Computed values

## Ti(OMe)4 adsorbed on bare Ir(111), non-dissociative adsorption, θ = 0.98 nm⁻²
vdW-DF2 results
remark: the same calculation in r2SCAN+rVV10 missed its lab check; counts from the monomer, though the vapour can be largely dimers
adsorption energy (negative if bound): -1.12 eV

## BH$_2$N(C(CH$_3$)(NCH$_3$))(CH$_3$) on Ru(10$\bar{1}$5)
r2SCAN+rVV10//rev-vdW-DF2 results
remark: the same calculation in rev-vdW-DF2 missed its lab check
adsorption energy (negative if bound): -4.11 eV
formation energy (against BH3(g), NH3(g), CH4(g) and H2(g)): -0.33 eV

## HNMe2 adsorbed on hydroxylated rutile SnO2(110), with 4.7 terminal OH and 4.7 bridging OH per nm², non-dissociative adsorption, θ = 0.78 nm⁻²
rev-vdW-DF2//r2SCAN+rVV10 results
remark: not checked against measurements; depends on the slab's thickness
adsorption energy (negative if bound): -0.71 eV

## acetone adsorbed on Si0.5Ge0.5(100)-(2×1), with one H on each dimer atom, non-dissociative adsorption, θ = 0.82 nm⁻²
rev-vdW-DF2//r2SCAN+rVV10 results
remark: not checked against measurements; one random arrangement of the alloy; at best metastable, as a reacted form is lower in r2SCAN+rVV10
adsorption energy (negative if bound): -0.33 eV

## XeF$_2$ on an initially clean, non-crystalline InGaZnO$_4$ surface, non-dissociative adsorption, θ = 0.86 nm⁻²
RPBE-D3//r2SCAN+rVV10 results
remark: not checked against measurements; one small patch, and a learned potential made the glass; at best metastable, as a reacted form is lower in r2SCAN+rVV10
adsorption energy (negative if bound): -0.50 eV

## HNMe2 adsorbed on fluorinated monoclinic HfO2(-111), with 18.3 F per nm², non-dissociative adsorption, θ = 0.76 nm⁻²
ωB97M-V//r2SCAN+rVV10 results
remark: not checked against measurements; the surface is metastable, as it has a lower form; a bond of the surface opens
adsorption energy (negative if bound): -1.46 eV

## SiH2(NEt2)2 adsorbed on bare α-quartz SiO2(0001), closed by siloxane bridges, coverage 0.70 per nm², intact
ωB97M-V//r2SCAN+rVV10 results
remark: not checked against measurements
adsorption energy (negative if bound): -0.66 eV

## MoCl$_5$* on O-precovered Mo(110), 10.7 O nm⁻², surface cell area 1.12 nm²
rev-vdW-DF2 results
remark: this method missed its lab check on clean surfaces; the layer rearranges into a higher form than its reference, and a lower one may exist; it may split as it lands; the layer has a lower arrangement that the search missed
adsorption energy (negative if bound): -2.73 eV

## Al(acac)(CH3)2 adsorbed on Al-terminated θ-CuAl2(001), acac: acetylacetonate
optB88-vdW//rev-vdW-DF2 results
remark: the same calculation in rev-vdW-DF2 missed its lab check
adsorption energy (negative if bound): -2.14 eV
formation energy (against Al(s), CH4(g), H2O(g) and H2(g)): 2.17 eV

## RhCl(PF₃)₂ adsorbed on Rh(111) with an Si precoverage of 10.2 nm⁻², in-plane cell area 1.57 nm²
RPBE//rev-vdW-DF2 results
remark: the same calculation in rev-vdW-DF2 missed its lab check on clean surfaces; an adsorbed state may be short-lived; it may split as it lands
adsorption energy (negative if bound): -2.55 eV

## AlEt3 adsorbed on TiN(111), with a full layer of NH in the places of the next N, non-dissociative adsorption, θ = 1.08 nm⁻²
r2SCAN+rVV10 results
remark: not checked against measurements; an idealized termination; counts from the monomer, though the vapour can be largely dimers
adsorption energy (negative if bound): -1.16 eV

## benzaldehyde adsorbed on Si(100)-(2×1), with one OH and one H on each dimer, and every OH on the same side of the row, non-dissociative adsorption, θ = 0.85 nm⁻²
HSE06-D3//r2SCAN+rVV10 results
remark: not checked against measurements; at best metastable, as a reacted form is lower in r2SCAN+rVV10
adsorption energy (negative if bound): -0.92 eV

## AlMe2(OiPr) adsorbed on bare AlN(10-10), coverage 0.59 per nm², intact
RPBE-D3//r2SCAN+rVV10 results
remark: not checked against measurements; counts from the monomer, though the vapour can be largely dimers; at best metastable, as a reacted form is lower in r2SCAN+rVV10
adsorption energy (negative if bound): -3.69 eV

## RuCp2 adsorbed on amorphous Si3N4 with 4.3 NH2 and 4.3 NH per nm², non-dissociative adsorption, θ = 0.86 nm⁻²
RPBE-D3//r2SCAN+rVV10 results
remark: not checked against measurements; one small patch, and a learned potential made the glass; the surface is metastable, as it has a lower form
adsorption energy (negative if bound): -0.80 eV

## O$_2$(ads) on a-Al$_2$O$_3$, OH site density 7.2 /nm², non-dissociative adsorption, θ = 0.90 nm⁻²
r2SCAN+rVV10 results
remark: not checked against measurements; one small patch, and a learned potential made the glass; the surface is metastable, as it has a lower form
adsorption energy (negative if bound): -0.22 eV

## freestanding WS$_2$ monolayer with adsorbed O$_2$, non-dissociative adsorption, θ = 0.72 nm⁻²
r2SCAN+rVV10 results
remark: not checked against measurements
adsorption energy (negative if bound): -0.11 eV

## SiCl$_3$N(CH$_3$)$_2$/TiSi(210) adsorption system (Si-terminated surface, crystal axes chosen so that b < c < a)
rev-vdW-DF2 results
remark: this method missed its lab check
adsorption energy (negative if bound): -0.88 eV
formation energy (against CH4(g), NH3(g), SiH4(g), HCl(g) and H2(g)): -1.97 eV

## SiCl$_3$OH on a tetragonal MoSi$_2$(110) surface terminated by both Mo and Si atoms
rev-vdW-DF2 results
remark: this method missed its lab check
adsorption energy (negative if bound): -1.74 eV
formation energy (against H2O(g), SiH4(g), HCl(g) and H2(g)): -5.02 eV

## Al(C2H5)2F adsorbed on Al-terminated RuAl(100)
RPBE//rev-vdW-DF2 results
remark: the same calculation in rev-vdW-DF2 missed its lab check
adsorption energy (negative if bound): -1.01 eV
formation energy (against Al(s), CH4(g), HF(g) and H2(g)): 0.92 eV

## CF$_4$ adsorbed on the clean GaN(10$\bar{1}$0) surface, non-dissociative adsorption, θ = 1.01 nm⁻²
RPBE-D3//r2SCAN+rVV10 results
remark: not checked against measurements
adsorption energy (negative if bound): -0.15 eV

## GaMe3 adsorbed on hydroxylated hexagonal La2O3(0001), with 10.0 OH per nm², non-dissociative adsorption, θ = 0.83 nm⁻²
HSE06-D3//r2SCAN+rVV10 results
remark: not checked against measurements; one of several forms of this termination; the surface is metastable, as it has a lower form; a bond of the surface opens
adsorption energy (negative if bound): -1.79 eV

## Si2Cl6 adsorbed on bare NiSi(010), in the setting Pnma, whose b is the shortest axis, coverage 0.89 per nm², intact
r2SCAN+rVV10 results
remark: not checked against measurements; the thin slab distorts; the surface is metastable, as it has a lower form; at best metastable, as a reacted form is lower in r2SCAN+rVV10
adsorption energy (negative if bound): -0.79 eV

## cyclo[CH(SiI3)CHCHCHCH] adsorbed on Si-terminated PtSi(011) (axes b < a < c)
RPBE//rev-vdW-DF2 results
remark: the same calculation in rev-vdW-DF2 missed its lab check
adsorption energy (negative if bound): -0.82 eV
formation energy (against HI(g), SiH4(g), CH4(g) and H2(g)): 4.05 eV

## SiH$_3$(NiPr$_2$) adsorbed on the clean Ni(111) surface, non-dissociative adsorption, θ = 1.20 nm⁻²
rev-vdW-DF2 results
remark: the same calculation in r2SCAN+rVV10 missed its lab check; at best metastable, as a reacted form is lower in r2SCAN+rVV10
adsorption energy (negative if bound): -0.78 eV